rhombohedral Pb2ZrNbO6 (lead zirconium niobium oxide) (space group R3m); HSE03 (remark: doubtful: a missing or small moment may come from starting with too little spin, or none); theoretical band gap Eg: 0.00 eV
YZn2Ge (space group P4/mmm); PBEsol; C13: 43.68 GPa; C33: 125.3 GPa; C44: 55.07 GPa; VRH Poisson's ratio: 0.228; longitudinal sound velocity vl (polycrystalline): 4.764 km s⁻¹; vt (polycrystal): 2.827 km s⁻¹
hexagonal CrSnO2 (chromium tin oxide) (space group P63/mmc), -0.75% (11-20) biaxial strain; HISS; theoretical band gap Eg: 0.00 eV
D022 VPd3, (001) biaxial strain, ε∥ = +2%, ε⊥ = 0; optB88-vdW; magnetization M: 0.19 Bohr magnetons per atom
orthorhombic ordered Hg0.25Mg0.5Zn0.25Se0.25Te0.75 (space group Amm2); PBEsol; hole eff. mass (directional harmonic avg.): 0.222 m_e; VRH shear modulus G: 14.61 GPa; Young's modulus E in the Hill approximation: 39.22 GPa; max. Γ phonon freq. (computed cell): 281.0 cm^-1; ΔE_mix vs. Amm2 HgZn3SeTe3 and Amm2 HgMg3SeTe3: 26.14 meV per atom; VRH Poisson's ratio: 0.342
rhombohedral ordered TiS0.5Se0.5Te (space group R3m); rVV10; volume per atom: 24.7 Å³ per atom
K2WOCl5 (space group I4mm); r2SCAN; mass per unit volume: 3.298 g/cm^3; mean distance to the closest neighbouring atom: 2.481 Å; a: 6.899 Å; length of lattice vector c: 9.633 Å; mean bond length between the K site and its 12 nearest neighbours: 3.441 Å
Si2GeSn (space group P3m1); AM05 (remark: doubtful: the average over energy may be far from the value at the Fermi level itself, and can even change the other way); electronic density of states near the Fermi level (within about 0.2 eV): 0.121 states/eV per atom
hexagonal Os2B3 (osmium boride) (space group P63/mmc); PBEsol; volume per atom: 9.5 Å³ per atom
Cu4SnSb (space group P4/mmm); r2SCAN; theoretical band gap Eg: 0.00 eV
trigonal Sn3S2Se2Te2 (space group P3m1); r²SCAN+D3(BJ); electronic density of states near the Fermi level (within about 0.2 eV): 0.208 states/eV per atom
monoclinic Cd2P2O7 (space group C2/m); LDA; CBM effective mass: 0.41 m_e
W2Ru5Cu (space group Amm2); r2SCAN; volume per atom: 13.8 Å³ per atom
tetragonal Cd3SnSe4 (cadmium tin selenide) (space group I-42m), using the Cd3ZnSe4 cell parameters; HSE06; theoretical band gap Eg: 1.36 eV
rhombohedral NiCoO2 (nickel cobalt oxide) (space group R-3m), +1.2% (0001) biaxial strain; MACE-MPA-0 (machine-learned potential); strain energy per atom: 1.993 meV per atom; mean in-plane stress (negative in compression): 2.370 GPa
rhombohedral ordered Al0.5Sc0.25Ga0.25N (space group R3m); PBEsol; hole eff. mass (directional harmonic avg.): 0.673 m_e; VRH shear modulus G: 158.0 GPa; Young's modulus E in the Hill approximation: 388.4 GPa; C11: 494.7 GPa; C12: 131.3 GPa
orthorhombic Li3TaSe2Te2 (space group Cmm2), uniaxially strained by +1.5% along [010]; r²SCAN+D3(BJ); strain energy per atom: 0.292 meV per atom; uniaxial normal stress (compression negative): 0.197 GPa
monoclinic K4AuHCl2 (space group P2/m); PBEsol+D3; CBM effective mass: 0.52 m_e
CsNaPH (space group P3m1); r2SCAN; wavenumber of the lowest-lying optical phonon at the Brillouin zone centre (negative if imaginary): 83.12 cm^-1; mean electronic dielectric constant ε∞: 4.195; directionally averaged long-wavelength refractive index: 2.048
rhombohedral Cs3K2AuSb2 (cesium potassium gold antimonide) (space group R-3m); r²SCAN+D3(BJ); volume per atom: 40.2 Å³ per atom
orthorhombic W-Mo-Al compound W2MoAl (space group Ama2); PET-MAD-S 1.6 (machine-learned potential); formation energy from the elements: -0.12 eV/atom
AlB5P5As (space group Pm); AM05 (remark: doubtful: it includes the strain energy of another functional's geometry); formation energy from the elements: -0.21 eV/atom
Ta2Mn2IrRh3 (space group Fmmm); PBEsol; K0: 253 GPa
tetragonal ordered Mg0.5Zn0.5Au (space group P4/mmm); HISS+SOC; theoretical band gap Eg: 0.00 eV
tetragonal CaLa2InN (calcium lanthanum indium nitride) (space group P4/mmm); HSE06; volume per atom: 26.1 Å³ per atom
monoclinic NaAl2S3I (space group Cm), (001) biaxial strain, ε∥ = -2.25%, ε⊥ = 0; PBEsol+D3(BJ); theoretical band gap Eg: 2.33 eV
Cd2Be4S5Se (space group R3m); PBEsol; hole eff. mass (directional harmonic avg.): 0.698 m_e; VRH shear modulus G: 36.66 GPa; Young's modulus E in the Hill approximation: 94.67 GPa; C11: 117.7 GPa; C12: 45.95 GPa
trigonal K3YNb2O8 (potassium yttrium niobium oxide) (space group P-3m1); r²SCAN+D3(BJ)-ATM; volume per atom: 17.3 Å³ per atom
Ba3SrN4Cl2 (space group P1); r2SCAN; wavenumber of the lowest-lying optical phonon at the Brillouin zone centre (negative if imaginary): 68.04 cm^-1
hexagonal LuSc3N4 (lutetium scandium nitride) (space group P-6m2); WC; theoretical smallest direct gap: 0.960 eV
trigonal Pd-Ni-Ag-In compound PdNiAgIn2 (space group P3m1), pressure: 12 GPa; r2SCAN; volume per atom: 16.6 Å³ per atom
trigonal Ba3Sn2PbO9 (barium tin lead oxide) (space group P-3m1); HSE06; formation energy from the elements: -2.06 eV/atom